HSE06 predicts that Ag2Cu4As2Se3S5 (Cm) (remark: doubtful: it includes the strain energy of another functional's geometry) has an energy relative to the composition-weighted average of AgCu2AsS4 and AgCu2AsSe4 in their I-42m forms of 5.211 meV per atom.